Compound; Method; Remark; Activation barrier from the adsorbed reactant [eV]
the reaction AlH3F* → AlH2F* + H* on Ru(0001); optB88-vdW//rev-vdW-DF2; the same calculation in rev-vdW-DF2 missed its lab check; 0.10